DFT results

## rhombohedral Al3As5BGa (11-20) (space group R3m), d_slab = 7.8 Å
r2SCAN+D4 results
surface energy: 0.8 J/m^2

## ramsdellite TiO2 (space group Pnma), Pt substituting for Ti, 1 in 8
vdW-DF3-opt1 results
substitution energy: 8.2 eV

## Zr2Pd3NiAl2 (space group P3m1), (11-20) surface, 10.5 Å film
DFT-HSE06 results
work function Φ: 4.3 eV

## monoclinic Co2Ni4Pd3 (001) (space group C2/m), d_slab = 5.5 Å
DFT-PBEsol results
work function Φ: 4.9 eV